Sn at the Σ5 (001) twist grain boundary in fcc Rh, substituting on the most compressed Rh site, one solute atom per 0.72 nm² by r2SCAN meta-GGA (remark: this method missed its lab check) -> segregation energy from a substitutional site in bulk Rh (negative if bound) 0.14 eV